(010)-oriented Co₃Cr₄P₆O₂₄ surface in P-1, O (out of CrO₃) termination above CrO₂ (out of CrO₃) and P by r²SCAN+U -> calculated band gap energy at the crystal face 1.92 eV
high-pressure clinoenstatite (MgSiO₃), Cl atom occupying an O lattice site, 8f (0.12, 0.27, 0.13), growth conditions giving the lowest defect formation energy by r²SCAN with HSE06 band edges (remark: further charges may be stable) -> energy of formation for net charge +1 with the electron chemical potential at the VBM -1.23 eV, energy of formation for net charge 0 with the electron chemical potential at the VBM 4.31 eV, energy of formation for net charge -1 with the electron chemical potential at the VBM 9.76 eV
hexagonal GaS, P atom occupying a S lattice site by r²SCAN+rVV10 with HSE06 band edges -> unpaired electron number in the q = 0 state 1, unpaired electron number in the q = -1 state 0.00
Li₃NaSiO₄ in I4₁/a, self-trapped hole polaron by r2SCAN -> trapping energy E_trap 0.95 eV, level position above the VBM 2.52 eV, lattice distortion energy 1.57 eV
SrPdWO6 in P312, (11-20) surface, ending in O over O, from the bulk band edges by r2SCAN -> CBM depth below vacuum 5.1 eV
SrBi2Te4 in R-3m by r²SCAN+rVV10 -> χ (monolayer) 4.33 eV, out-of-plane distance between a layer's outermost nuclei 11.45 Å, layer strain upon isolation from the bulk -0.4 %, basal spacing of the crystal 14.39 Å, distance of closest approach between atoms of different layers 3.94 Å
W₂O₁₁P₂ in Pnma, Cl atom occupying an O lattice site, 4c (0.49, 0.25, 0.11) by r²SCAN with HSE06 band edges (remark: further charges may be stable) -> E_ZPL (hole capture, initial charge 0) 3.14 eV, structural relaxation energy after a defect of charge 0 captures a hole 0.65 eV, mean phonon energy ħω for hole capture at q = 0 105 meV, HR factor S, lower limit (h⁺ capture, charge state 0) 6.2, classical NMP hole-capture barrier (initial charge state 0) 2.40 eV, luminescence peak if a centre of charge 0 captures a hole radiatively 2.49 eV
Hf₀.₅Mg₀.₅Rh in Pm-3m, disordered solid solution by r2SCAN -> mean atomic volume 16 Å³/atom